Simulation summary

CsZnSbBrCl5 [P1, no. 1] was studied in PBEsol, where its mean high-frequency relative permittivity equals 3.311 and its isotropically averaged refractive index n(λ → ∞) equals 1.820.